DFT results

According to GW (G₀W₀@r²SCAN), PtPbO4 [P2/m, #10] (constrained to the SnPtO4 lattice) has a calculated band gap of 0.9 eV.

According to mBEEF, NbWMoSe6 [Cm] (-3% biaxial strain in the (010) plane) has a density of states within about 0.2 eV of the Fermi level of 0.402 states/eV per atom.

At the GGA-PBEsol level, body-centered cubic metallic lead (uniaxial [001] strain of -0.5%) shows a density of states within about 0.2 eV of the Fermi level of 0.574 states/eV per atom, a mean Fermi velocity of 13.51 10⁵ m/s, an energy relative to the unstrained cell of -0.253 meV/atom and a uniaxial stress, positive in tension of 0.318 GPa.

At the DSH level, Al2TeS4 [C2/m, #12] (under +1.5% shear between [010] and [100]) shows a calculated band gap of 2.9 eV.